{"compound": "monoclinic Bi₂Sn₂Ni₃", "space_group": "No. 12", "system": "(0 0 1) surface plane, 15.7 Å thick film", "method": "vdW-DF", "average DOS within approximately ±0.2 eV of the Fermi level [states/eV per atom]": 0.517}
{"compound": "Hf2SSeTe2", "space_group": "Cm", "method": "PBE+D3(BJ)", "volume [Å³/atom]": 26}